Computed values

Q: What does DFT-PBEsol give for cubic Cs<sub>2</sub>PoBr<sub>6</sub> (space group Fm-3m) (remark: without LO-TO splitting)?
A: The top zone-centre optical mode is 173 1/cm.

Q: What does MACE-MPA-0 (machine-learned potential) give for monoclinic Zn<sub>2</sub>Hg<sub>2</sub>SeTe<sub>3</sub> (space group Cm) (remark: without LO-TO splitting)?
A: The top zone-centre optical mode is 191 1/cm.